The fluorine–magnesium complex (F_{O}–Mg_{Hf}) in monoclinic HfO2 (charge 0, spin 1/2, on the O site with 3 Hf at a mean 2.08 Å, about C1 symmetry, nucleus: O with 3 Hf at 2.03 to 2.16 Å, 2.88 Å from the atom with the most spin) was studied in HSE06 (remark: this charge is never the stable one), where its principal component of A(¹⁷O) with the smallest absolute value equals 0.31 MHz, its ¹⁷O HFC principal value Aii (second largest in magnitude) equals 0.65 MHz, its largest-magnitude principal value of the ¹⁷O hyperfine tensor equals -15.4 MHz and its core correction A1c to the ¹⁷O Fermi-contact hyperfine coupling equals 4.33 MHz.
N on O's site next to Zn on Al's site in alpha-Al2O3 (space group R-3c) (charge 0, spin 1, about C1 symmetry, nucleus: O with 4 Al at 1.85 to 2.01 Å, 2.63 Å from the atom with the most spin) was studied in HSE06, where its principal component of A(¹⁷O) with the smallest absolute value equals -0.62 MHz, its ¹⁷O HFC principal value Aii (second largest in magnitude) equals -0.66 MHz, its largest-magnitude principal value of the ¹⁷O hyperfine tensor equals -12.9 MHz and its core correction A1c to the ¹⁷O Fermi-contact hyperfine coupling equals 3.06 MHz.
Within HSE06, F on O's site next to Ga on Hf's site in HfZrO4 (space group Pc) (polar orthorhombic phase, Hf and Zr in alternate (001) planes, charge +1, spin 1/2, on the O site with 2 Hf and 1 Zr at a mean 2.11 Å, about C1 symmetry, nucleus: O with 1 Ga at 2.02 Å, 1 Zr at 2.37 Å and 1 Hf at 2.40 Å, with the most spin) (remark: a lower, rearranged state exists) is found to have a principal component of A(¹⁷O) with the smallest absolute value of 75.3 MHz, a ¹⁷O HFC principal value Aii (second largest in magnitude) of 77.5 MHz, a largest-magnitude principal value of the ¹⁷O hyperfine tensor of -313 MHz and a core correction A1c to the ¹⁷O Fermi-contact hyperfine coupling of 112 MHz.
Mn on Zr's site in monoclinic ZrO2 (space group P21/c) (charge -2, spin 5/2, about C1 symmetry, nucleus: O with 3 Zr at 2.10 to 2.19 Å and 1 Mn at 2.45 Å, 2.45 Å from the atom with the most spin) was studied in HSE06, where its principal component of A(¹⁷O) with the smallest absolute value equals -3.58 MHz, its ¹⁷O HFC principal value Aii (second largest in magnitude) equals -3.73 MHz, its largest-magnitude principal value of the ¹⁷O hyperfine tensor equals -6.81 MHz and its core correction A1c to the ¹⁷O Fermi-contact hyperfine coupling equals 0.47 MHz.
Within HSE06, the lithium–tin complex (Li_{Zn}–Sn_{Ga}) in monoclinic InGaZnO4 (space group P2/m) (Ga and Zn ordered in rows, charge +1, spin 1/2, about C1 symmetry, nucleus: O with 2 Ga at 1.97 to 1.98 Å and 1 Li at 2.14 Å, with the most spin) is found to have a principal component of A(¹⁷O) with the smallest absolute value of 70.5 MHz, a ¹⁷O HFC principal value Aii (second largest in magnitude) of 72.5 MHz, a largest-magnitude principal value of the ¹⁷O hyperfine tensor of -301 MHz and a core correction A1c to the ¹⁷O Fermi-contact hyperfine coupling of 107 MHz.
The yttrium–hydrogen complex (Y_{Hf}–H_{i}) in hafnon (HfSiO4) (charge -1, spin 1/2, about C1 symmetry, nucleus: O with 1 Si at 1.64 Å and 2 Hf at 2.12 to 2.28 Å, 2.02 Å from the atom with the most spin) was studied in HSE06 (remark: this charge is never the stable one), where its principal component of A(¹⁷O) with the smallest absolute value equals -23.6 MHz, its ¹⁷O HFC principal value Aii (second largest in magnitude) equals -24.0 MHz, its largest-magnitude principal value of the ¹⁷O hyperfine tensor equals -64.4 MHz and its core correction A1c to the ¹⁷O Fermi-contact hyperfine coupling equals 10.7 MHz.
Within HSE06, the silicon–oxygen complex (Si_{La}–O_{i}) in A-La2O3 (charge +2, spin 1/2, about Cs symmetry, nucleus: O with 1 O at 1.32 Å and 2 La at 2.59 Å, part of the defect and with the most spin) is found to have a principal component of A(¹⁷O) with the smallest absolute value of 50.4 MHz, a ¹⁷O HFC principal value Aii (second largest in magnitude) of 53.0 MHz, a largest-magnitude principal value of the ¹⁷O hyperfine tensor of -243 MHz and a core correction A1c to the ¹⁷O Fermi-contact hyperfine coupling of 81.9 MHz.
Germanium-site manganese (Mn_{Ge}) in rutile GeO2 (space group P4_2/mnm) (charge 0, spin 3/2, about D2h symmetry, nucleus: O with 3 Ge at 1.87 to 1.91 Å, 3.45 Å from the atom with the most spin, mean of 4 alike) was studied in HSE06, where its principal component of A(¹⁷O) with the smallest absolute value equals -0.92 MHz, its ¹⁷O HFC principal value Aii (second largest in magnitude) equals -1.05 MHz, its largest-magnitude principal value of the ¹⁷O hyperfine tensor equals -2.02 MHz and its core correction A1c to the ¹⁷O Fermi-contact hyperfine coupling equals 0.14 MHz.